Calculated properties

Q: What does CCSD(T)//ωB97X-D3(BJ) give for the gas-phase DEA pathway of SnF(OH) with SnF⁻ as the ionic fragment and OH as the neutral fragment (remark: not checked against measurements)?
A: The reaction threshold energy from thermochemistry at 0 K is 3.05 eV.

Task: estimate the ωB97M-V//ωB97X-D3(BJ) result for the gas-phase dissociative ionization e⁻ + ZnH(NHtBu) → ZnH⁺ + NHtBu + 2 e⁻ (remark: not checked against measurements).
Answer: reaction threshold energy from thermochemistry at 0 K 11.18 eV

Task: estimate the r2SCAN-D4//ωB97X-D3(BJ) result for the gas-phase dissociative electron attachment e⁻ + SiF2 → SiF⁻ + F (remark: not checked against measurements).
Answer: reaction threshold energy from thermochemistry at 0 K 5.49 eV

Task: estimate the CCSD(T)//ωB97X-D3(BJ) result for the gas-phase dissociative ionization e⁻ + CHF2CHF → CHF=CHF + F⁺ + 2 e⁻ (parent molecule: 1,2,2-trifluoroethyl radical) (remark: not checked against measurements).
Answer: reaction threshold energy from thermochemistry at 0 K 19.67 eV